Simulation summary

1. InGaZnO4 [P2/m, no. 10], V_O-V_Ga associate, cation-ordered structure, O site coordinated by 2 Ga + 2 Zn, average distance 2.03 Å, total magnetic moment 1 μB for q = +2 and 2 μB for q = +1, metastable configuration for q = +1: HISS (remark: one charge is never the lowest (negative U); this method missed its lab check) charge-state transition level (+2/+1) referenced to the VBM 3.76 eV, charge-state transition level (+2/+1) under the CBM 0.28 eV
2. RuAl [Pm-3m, no. 221], freestanding 0.63 nm thick membrane with (110) surface orientation, made, thickness: 3 atomic layers, top-side adsorbate: ordered O at 7.9 atoms/nm², temperature: 300 K, transport direction: [001]: RPBE on rescaled r2SCAN geometries (remark: not checked against measurements; functionals differ widely on its moments) ballistic conductance per unit width G/W 9.86 G₀/nm, ballistic conductance per unit cross-sectional area 1.19 ×10¹⁵ S/m², specific ballistic conductance (G/A) divided by its bulk value 0.961, relative conductivity σ/σ_bulk (constant-τ approximation, same τ for both) 0.653, G_bal/G_bal,clean along the same crystal direction 1.18
3. reaction SiH* → H* + Si* on Si-terminated MnP-type RhSi(011) (axes b < a < c): r2SCAN+rVV10//rev-vdW-DF2 (remark: the same calculation in rev-vdW-DF2 missed its lab check) intrinsic activation energy of the surface step, from the adsorbed reactant 0.38 eV
4. α-cristobalite SiO2(101) with 4.9 single silanols per nm², Cl atom (in ClH3MoO3; bonded to Mo) of the adsorbed product of the step O-MoCl2(OH)2* + H2O → O-MoCl(OH)3* + HCl (earlier: MoCl5 binds at O-H and loses Cl as HCl, then H2O replaces the grafted group's Cl with OH, releasing HCl (twice)), coverage 0.61 per nm²: PBEsol ΔSCF on r2SCAN+rVV10 geometries (remark: not checked against measurements; the product may have lower forms) Cl 2p3/2 core-level shift with respect to H-bound Cl in gaseous HCl -3.33 eV
5. amorphous Si2N2O surface terminated with 1.7 NH2, 3.4 OH and 3.4 NH groups per nm², MoOCl4 adsorbed, surface cell area 1.18 nm², p = 10 Pa: transition-state theory on optB88-vdW//r2SCAN+rVV10 (remark: not checked against measurements; one patch of a glass that a learned potential made; the slab has a lower form) log10 of the fractional coverage of physisorbed or chemisorbed intact molecules in equilibrium with the gas at 250 °C, not counting reactions -2.4
6. clean Ru(0001) surface, (benzene)(1,3-cyclohexadiene)ruthenium adsorbed on a full inhibitor layer of butanethiol (bound by BuSH → C4H9S* + ½ H2; 5.7 per nm²), surface cell area 1.57 nm², p = 10 Pa: transition-state theory on r2SCAN+rVV10 (remark: not checked against measurements; with estimated vibrations) log10 of the fractional coverage of physisorbed or chemisorbed intact molecules in equilibrium with the gas at 250 °C, not counting reactions -9.5
7. amorphous HfO2 surface bearing 6.7 OH groups per nm², reaction C4H10O3P* + H2O → BuPO3H2 + OH* at a full inhibitor layer of butylphosphonic acid (bound by BuPO3H2 + OH* → PC4H10O3* + H2O; 3.3 per nm²), A = 1.19 nm² per cell: ωB97M-V//r2SCAN+rVV10 (remark: r2SCAN+rVV10 missed its lab check on layers' densities and losses; one patch of a glass that a learned potential made; the saddle may be that of another motion) ΔE‡ relative to the separated reactants 0.07 eV
8. the gas-phase dissociative electron attachment e⁻ + Al(SiH3)Cl2 → AlCl2⁻ + SiH3: PBE0-D3(BJ)//ωB97X-D3(BJ) (remark: not checked against measurements) 0 K thermochemical threshold energy 0.69 eV
9. amorphous Al2O3 with 7.2 OH per nm², MoO2Cl2 adsorbed on a full inhibitor layer of butylphosphonic acid (bound by BuPO3H2 + OH* → PC4H10O3* + H2O; 5.4 per nm²), 1.11 nm² cell: r2SCAN+rVV10 (remark: one patch of a glass that a learned potential made; the reference layer relaxed to a lower form; the slab has a lower form) shortest distance from the molecule's Mo to an inhibitor's H 2.92 Å, precursor Mo height relative to the top of the undisturbed layer (highest heavy atom) -1.2 Å, net Bader charge of the adsorbed molecule -0.01 e
10. Si2CN4 [Aea2, no. 41], Na_i, each chemical potential set to the energy per atom of the pure element: HSE06 (remark: a lower state may be missing; not checked against measurements) formation energy ΔE_f with the Fermi level at the center of the bandgap -0.50 eV, most stable charge state with the Fermi level at midgap 1 e, formation energy E_f of the defect with charge +1 for a Fermi level at the top of the valence band -3.41 eV
11. non-polar orthorhombic (Pbcn) HfO2 with W on 12.5% of the cation sites and compensating vacancies on 6.25% of the cation sites, stress-free, one quasi-random Hf26W4O64 cell: r2SCAN+rVV10 ECN of W 4.9, average length of bonds to W 1.874 Å, ECN of Hf 5.7, average length of bonds to Hf 2.072 Å, ECN of O 2.6, average length of bonds to O 2.032 Å
12. gas-phase dissociative electron attachment e⁻ + Zn(NHMe)2 → Zn(NHMe)⁻ + NHMe: r2SCAN-D4//ωB97X-D3(BJ) (remark: not checked against measurements) 0 K thermochemical threshold energy 1.84 eV
13. clean TiN (100) facet, reaction Si2Cl6 → Si(SiCl3)Cl2* + Cl*, surface cell area 1.16 nm², p = 10 Pa: transition-state theory on rev-vdW-DF2//r2SCAN+rVV10 (remark: this method missed its lab check on sticking probabilities; a lower path may exist; an unconfirmed saddle; the adsorbed molecule has a nearly broken bond; the product can fall back, so it assumes a further step that takes 1 s; the product is barely a minimum; with estimated vibrations) log10 of the net rate per site in s⁻¹ at 150 °C, for this reaction in the absence of competing ones -3.3, log10 of the net rate per site in s⁻¹ at 250 °C, for this reaction in the absence of competing ones -2.7, log10 of the net rate per site in s⁻¹ at 350 °C, for this reaction in the absence of competing ones -2.3, log10 of the net rate per site in s⁻¹ at 450 °C, for this reaction in the absence of competing ones -2.1
14. N_Ti in TiSi(210) (Si/Ti-terminated, site depth 0.8 Å), axes b < c < a, N relaxes off the site: BEEF-vdW on rescaled rev-vdW-DF2 geometries (remark: the same calculation in rev-vdW-DF2 missed its lab check on pure metals) substitution energy of N for Ti (N referenced to gas-phase NH3 minus 3/2 H2, Ti to solid Ti) 3.36 eV, seg. energy (ref. like site at depth 5.1 Å, negative favors this site) -0.72 eV
15. Si(100)-(2×1), with one OH and one H on each dimer, and every OH on the same side of the row, reaction O-H* + MgCp2 → O-Mg(C5H5)* + CpH (first ligand exchange), 1.18 nm² cell: r2SCAN+rVV10 (remark: its k-points omit Γ, so the gap may be too wide) pre-reaction HOMO level of the slab relative to E_vac -4.94 eV, vacuum-referenced LUMO level of the slab prior to the reaction -3.39 eV, slab HOMO energy vs. vacuum after reaction (any gas-phase product removed) -5.16 eV
16. Cl-covered Ni(111) at a coverage of 9.6 Cl atoms/nm², starting from the clean surface, reaction 1/2 Cl2(g) → Cl(surface), surface area of 0.62 nm² per cell: r2SCAN+rVV10 (remark: this method missed its lab check) ΔE_r averaged over coverage from 0 to this value -2.03 eV, mean reaction energy between 6.4 nm⁻² and this coverage -0.98 eV